With PBEsol, we obtain for a single Hf adatom on Pt(111) (remark: the same calculation in r2SCAN+rVV10 missed its lab check on metal adatoms) an adatom adsorption energy E_ads (gas-phase atom as zero, negative if bound) of -8.652 eV.
Calculations on a C atom (in C4H10O2Sb; bonded to 2 H, O and C; C-O 1.43 Å, C-C 1.51 Å) of the adsorbed product of the step O-H* + Sb(OEt)3 → O-Sb(OEt)2* + EtOH on (101) face of alpha-cristobalite SiO₂ carrying 4.9 hydroxyls per square nanometre as single silanols (at a coverage of 0.61/nm²) with PBEsol ΔSCF on r2SCAN+rVV10 geometries (remark: its lab check passed, but had no case like this; the product may have lower forms; less sure, as electrons probably drifted into a level that the hole pulls down) yield a C 1s binding energy (referenced to the vacuum level of the adsorbate-free surface, calibrated to one measured line) of 291.55 eV.
With PBEsol ΔSCF on r2SCAN+rVV10 geometries, we obtain for a Si atom (in C2H6ClSi; bonded to 2 C and Cl, and to O of the surface) of reacted SiMe2Cl2 (split into C2H6ClSi (on O) and Cl (on Hf)) on a-HfO₂ with OH coverage of 6.7 nm⁻² (at a coverage of 0.84/nm²) (remark: its lab check passed, but had no case like this; one small patch, and a learned potential made the glass; other products may be lower) a Si 2p3/2 binding energy (referenced to the vacuum level of the adsorbate-free surface, calibrated to one measured line) of 106.07 eV.
Calculations on Co at the Mo(110)/TiN(111) coincidence interface with N-terminated TiN (substitution at the most open Mo site, coverage one solute per 0.98 nm², 14 and 13 surface cells matched, relative rotation 0.8°, TiN strained 0.2% and -2.7%) with r2SCAN (remark: not checked against measurements; an idealized interface, with no sites tried inside the TiN) yield an energy of the segregated solute minus that of the solute on a substitutional site in bulk Mo of -0.12 eV.
Calculations on the point defect Ti_La in A-La₂O₃ (overall spin moment 1 μB when the defect charge is 0, 0 μB when it is -1, metastable arrangement when it is -1) with r2SCAN (remark: such values missed their lab check) yield a Franck–Condon relaxation energy in charge state 0 after a vertical transition from charge state -1 of 0.90 eV, a mean number of phonons emitted (Huang–Rhys factor) on relaxing in charge state 0 from the charge -1 geometry of 26, an effective vibrational energy ħΩ of the charge 0 state along the 0/-1 configuration coordinate of 29 meV and an effective vibrational energy ħΩ of the charge -1 state along the 0/-1 configuration coordinate of 24 meV.
Calculations on an isolated slab with 6 metal-atom layers built from bulk ferroelectric Pca21 Hf₀.₅Zr₀.₅O₂ in the (111) orientation (polar axis c, Hf and Zr in alternate planes, with 1 × (OH⁻ added on the positive face and H⁺ added on the negative face), doped with 1 Sr for Hf and 1 O vacancy per 45 Å² cell, dopants in the outermost cation layer at the polarization's positive face) with r2SCAN+rVV10 (remark: not checked against measurements; includes a lasting rearrangement of the host) yield an energy of solution of rock-salt SrO with formation of monoclinic HfO₂ of -1.768 eV per Sr.
With r2SCAN+rVV10, we obtain for a shorted capacitor of polar (Pca21) Hf0.5Zr0.5O2 (001) between Ti-ended TiN(111) electrodes (8 cation planes thick, ordered alloy, rock-salt TiN strained to fit the film, abrupt single-domain model, polarization counted from cubic fluorite, with Hf in place of all the outermost cations at its top interface, polarized toward the top interface, at the interface that the polarization points toward) (remark: not checked against measurements) a 2D density of O(film)···Ti(electrode) close contacts of 10.1 per nm², a shortest distance from a film oxygen atom to an electrode titanium atom of 1.96 Å, an average O(film)–Ti(electrode) contact distance of 2.05 Å, a 2D density of Hf(film)···Ti(electrode) close contacts of 30.3 per nm², a shortest distance from a film hafnium atom to an electrode titanium atom of 2.82 Å and an average Hf(film)–Ti(electrode) contact distance of 3.39 Å.
With harmonic transition-state theory on rev-vdW-DF2, we obtain for CHNH₂(ads) → CNH₂(ads) + H(ads) on Si-terminated Mo₅Si₃(110) (remark: this method missed its lab check on barriers) a log10 kf(200 °C) in s⁻¹ of 9.1, a log10 kf(300 °C) in s⁻¹ of 10.1, a log10 kf(400 °C) in s⁻¹ of 10.7 and a log10(k_rev/s⁻¹) at 300 °C, per site at unit coverages of 4.1.
Calculations on N₂O on an otherwise clean Cu(100) surface (coverage 0.99 per nm², reacted: split into N2 (on Cu) and O (on Cu), 1 N-O bond opened) with r2SCAN+rVV10 (remark: this method missed its lab check; other products may be lower) yield an E_ads for reactive adsorption from the gas phase (negative if exothermic) of -3.07 eV.
With r2SCAN+rVV10 on rescaled r2SCAN geometries, we obtain for N bound to the Ru vacancy in RuTi (space group Pm3̄m) (N with 1 Ru and 4 Ti neighbors, including Ru vacancy formation, chemical potentials from gaseous N₂ for N and the pure element for Ru) (remark: not checked against measurements) an E_sol (no ZPE) of 0.91 eV and an energy of solution corrected for zero-point vibrations using r2SCAN frequencies of 0.94 eV.
With PBEsol, we obtain for the point defect Ir_Zn in ZnInGaO₄ (space group R3m) (ordered structure, +3 charge state) (remark: its small supercell probably lowers the symmetry) an Ir–O interatomic distance (3 closest O neighbours) of 1.87 Å, an Ir–O bond-stretching force constant (3 nearest O neighbours) of 23.0 eV/Å², a 4th shortest Ir–O interatomic distance of 2.00 Å, a bond-stretching force constant k between Ir and its 4th closest O atom of 9.9 eV/Å², a 5th shortest Ir–O interatomic distance of 2.06 Å and a bond-stretching force constant k between Ir and its 5th closest O atom of 8.2 eV/Å².
With rev-vdW-DF2, we obtain for the fragmentation of surface-bound Al(N(CH₃)₂)F₂ into AlF₂ and N(CH₃)₂ adsorbates on the aluminum-terminated (101̄1) facet of Ni₂Al₃ (remark: the barrier may be far too high, as the path may not begin at the reactant's lowest pose) an Al-N bond length in the transition state (breaking bond) of 2.89 Å, a magnitude of the imaginary frequency at the transition state in the rigid-slab approximation of 121 cm⁻¹, a total net Bader charge of the adsorbed species in the TS geometry of -1.49 e and an E_ZPE(TS) − E_ZPE(IS) of -0.05 eV.
With r2SCAN+rVV10, we obtain for layered hexagonal Al₀.₆₇Sc₀.₃₃N alloyed with Ca and Hf (4.17% and 4.17% of the cation sublattice, respectively), flat layers imposed (cell and ions relaxed to zero stress, single Al₂₈Sc₁₆Hf₂Ca₂N₄₈ SQS cell) (remark: the same calculation in HSE06 missed its lab check) a calculated electronic band gap (counting any defect levels) of 1.69 eV.
With HISS, we obtain for vanadium on the Hf site in zircon-type HfSiO₄ (net magnetization 2 μB (q = -1), 3 μB (q = -2)) (remark: from an extrapolated curve; such barriers missed their lab check, and real ones can be far lower) an electron capture barrier Eb (classical, CCD, initial charge state q = -1) of 0.25 eV.
With harmonic transition-state theory on rev-vdW-DF2, we obtain for the reaction HfCpCl2* → HfCpCl* + Cl* on Hf/N-terminated HfN(100) (remark: this method missed its lab check on barriers) a log10 kf(200 °C) in s⁻¹ of 7.2, a log10 kf(300 °C) in s⁻¹ of 8.1, a log10 kf(400 °C) in s⁻¹ of 8.7 and a log10(k_rev/s⁻¹) at 300 °C, per site at unit coverages of 8.3.
Calculations on the aqueous cleavage of the Si-O bond of SiF-O at a bridgehead of the cage Si(OSiH2O)3SiH (a cluster model of SiO2) by HF2⁻ (with 3 extra explicit water molecules and 1 M etchant, via an associative route) with r2SCAN-D4/SMD//B3LYP-D4 (remark: this method missed its lab check) yield a ΔG of the reactant complex vs. separated reactants (25 °C) of 23.6 kJ mol⁻¹, a G_rel of the 1st TS (forming Si–F bond, 25 °C, zero at separated reactants) of 43.5 kJ mol⁻¹, a ΔG(separated reactants → intermediate adduct) at 25 °C of 12.1 kJ mol⁻¹, a Gibbs free energy of TS2 (Si–O bond cleavage with H transfer) relative to the separated reactants at 25 °C of 33.3 kJ mol⁻¹ and a Gibbs energy ΔG of the post-reactive complex relative to the reactants at infinite separation (25 °C) of -25.1 kJ mol⁻¹.
With rev-vdW-DF2, we obtain for the reaction TiCpCl3* → TiCl3* + (Cp)* on Al-terminated Al3Ti(110) precovered with 7.1 CH3 per nm² (1.4 nm² surface supercell) (remark: this method missed its lab check on clean surfaces' barriers; the layer has a lower arrangement that the search missed; the program warned about an electronic state; the layer rearranges into a lower form than its reference; the search may have missed a lower arrangement of the layer; the layer is metastable; only an estimate, as no saddle converged; it binds differently on the clean surface; the clean surface's value is doubtful) a ΔEa,app (covered − clean), with gas-phase reference states of 3.45 eV.
With r2SCAN, we obtain for a S_Si-Sn_Si pair in diamond cubic Si (space group Fd3̄m) (most favourable atomic arrangement for each defect charge) an algebraically smallest eigenvalue of Pij, the elastic dipole tensor, in the 0 charge state (positive if the crystal expands) of 3.3 eV, a second-largest principal component of the elastic dipole tensor for charge state 0 (positive if the defect expands the lattice) of 7.2 eV and a largest eigenvalue of the defect force-dipole tensor at charge 0 (positive when the defect expands the lattice) of 7.2 eV.
Calculations on W on Hf's site next to Y on Zr's site in HfZrO4 (space group Pc) (polar orthorhombic phase, Hf and Zr in alternate (001) planes, charge -1, spin 1, about C1 symmetry, nucleus: Y with 8 O at 2.18 to 3.06 Å, part of the defect, 3.74 Å from the atom with the most spin) with r2SCAN on HSE06 geometries (remark: hardly checked against measurements for such a metal; the isotropic part lacks core polarization) yield a ⁸⁹Y isotropic hyperfine coupling constant of -0.25 MHz and an anisotropic ⁸⁹Y hyperfine parameter b (A∥ = a + 2b) of -0.11 MHz.
With LC-ωPBE-D3(BJ)/SMD//B3LYP-D4, we obtain for Ge–H bond scission by OH⁻(aq) in the SiGe model cluster Ge(GeH₃)(SiH₃)₂–H (direct reaction in 1 M etchant without forming an adduct, 3 extra explicit solvent waters) (remark: this method missed its lab check; ωB97M-V's barriers for Ge and SiGe are far above those from measured etch rates) a maximum Gibbs energy rise from the reactants or any minimum to a later transition state at 25 °C of 137.6 kJ mol⁻¹ and a common logarithm of the transition-state theory (TST) rate per bond per second in 1 molar etchant at 25 °C of -11.3.
With r2SCAN+rVV10, we obtain for a top Ga atom (originally bonded to 5 F) carrying 2 H (the surface has 2 F fewer) on (011̄2) GaF₃ at the fivefold site (surface unit cell of 2.01 nm²) (remark: a state may be metastable) a Bader partial charge on the gallium atom of 1.80 e, a summed ligand Bader charge of -0.73 e, a displacement of the Ga atom away from the surface of 0.39 Å, a minimum Ga-surface bond length of 1.92 Å and a number of remaining Ga–surface bonds of 4.
With binary-encounter-Bethe (BEB) theory on G0W0 levels//ωB97X-D3(BJ), we obtain for gaseous MoO2(Me-amd)2 (name: bis(N,N'-dimethylacetamidinato)dioxomolybdenum) (remark: not checked against measurements) a σ_ion (total, electron impact, 70 eV) of 39.9 Å², a σ_ion (total, electron impact, 100 eV) of 39.2 Å², a σ_ion (total, electron impact, 200 eV) of 31.6 Å², a σ_ion (total, electron impact, 500 eV) of 18.8 Å² and a σ_ion (total, electron impact, 1000 eV) of 11.5 Å².
Calculations on Nb on Zr's site next to Y on Zr's site in monoclinic ZrO2 (space group P21/c) (charge +1, spin 1/2, about C1 symmetry, nucleus: O with 3 Zr at 2.07 to 2.19 Å, 2.68 Å from the atom with the most spin) with r2SCAN on HSE06 geometries (remark: in a test radical the isotropic part was over 25% off the all-electron value) yield an isotropic part of the ¹⁷O hyperfine tensor of -14.4 MHz and an anisotropic part b of the ¹⁷O hyperfine interaction (A∥ = a_iso + 2b) of -14.2 MHz.
With PBEsol (partly with r2SCAN force constants) + T-matrix and Boltzmann transport, we obtain for the point defect Fe_Al in AlSb (space group F4̄3m) (charge state 0, 5 unpaired spins, defect concentration 1e20 cm⁻³) (remark: the same calculation in r2SCAN missed its lab check; leaves out scattering by the defect's spin or reorientation) an average rate of phonon scattering by defects at 0.5 THz from bond-stiffness changes alone of 0.063 ns⁻¹, an average rate of phonon scattering by defects at 1 THz from bond-stiffness changes alone of 1.3 ns⁻¹, an average rate of phonon scattering by defects at 1.5 THz from bond-stiffness changes alone of 11 ns⁻¹, an average rate of phonon scattering by defects at 2 THz from bond-stiffness changes alone of 27 ns⁻¹ and an average rate of phonon scattering by defects at 3 THz from bond-stiffness changes alone of 13 ns⁻¹.